Calculated properties

Compound  Space group  System  Method  Remark  Surface energy σ [J/m2]
Ni3Ti5  P4/mmm  (110)-oriented surface, t_film = 10.5 Å  HISS  doubtful: it includes the strain energy of another functional's geometry  2.0
In2K3Br5  I4/mmm  (110)-oriented surface, t_film = 6.5 Å  r2SCAN+SOC  doubtful: it includes the strain energy of another functional's geometry  0.1
ZnFrI3  Cmc2_1  (010)-oriented surface, t_film = 14.7 Å  mBEEF  doubtful: it includes the strain energy of another functional's geometry  0.1
CrW8  I4/mmm  (110)-oriented surface, t_film = 13.2 Å  PET-OMat-S (machine-learned potential)  -  3.2
SnRaF6  R-3  (11-20)-oriented surface, t_film = 7.6 Å  DFT-HSE06  doubtful: it includes the strain energy of another functional's geometry  0.2
WNb3CN3  P3m1  (11-20)-oriented surface, t_film = 5.9 Å  DFT-HSE06  doubtful: it includes the strain energy of another functional's geometry  3.4
SbAs2Se6  C2/c  (010) surface, 10.4 Å film  DFT-r2SCAN  doubtful: it includes the strain energy of another functional's geometry  0.1
YScO4  Cm  (010) surface, 7.1 Å film  HISS  doubtful: it includes the strain energy of another functional's geometry  1.4